First-principles data

Sn₃SiGe in R3m was studied in PET-OMAD-S (machine-learned potential), where its G_Hill equals 22.52 GPa, its Hill-averaged Young's modulus equals 58.59 GPa, its C11 equals 82.89 GPa, its C12 equals 32.91 GPa, its C13 equals 29.50 GPa and its C33 equals 91.87 GPa. Within HSE, Ba6MgZnS8 in R32 is found to have a calculated band gap E_g of 2.98 eV. the Ru-Pt-Au compound RuPt₂Au in P4/mmm was studied in r²SCAN, where its ρλ perpendicular to the c-axis equals 5.836 10⁻¹⁶ Ω m² and its bulk resistivity × MFP, c direction equals 9.849 10⁻¹⁶ Ω m². Zn₅S₃Te₂ in C2 (+3% strain along [010], no Poisson relaxation) was studied in PET-OMat-S (machine-learned potential), where its E(ε) − E(0) equals 5.091 meV per atom and its σ (uniaxial, tension positive) equals 2.265 GPa. Mg2SnTe2Se2 in P2 (at 6 GPa) was studied in B1WC, where its calculated band gap E_g equals 0.67 eV. H₂InIBr₄ in P1 was studied in rVV10, where its effective mass of electrons equals 0.50 mₑ. Within GGA-PBEsol, MgAg2SiS4 in I-42m (on the lattice of MgAg2GeS4) (remark: without LO-TO splitting) is found to have a highest-frequency Γ mode without LO–TO splitting of 480 cm-1. LuSbO₄ in I4₁/a was studied in HSE, where its formation energy equals -2.38 eV/atom.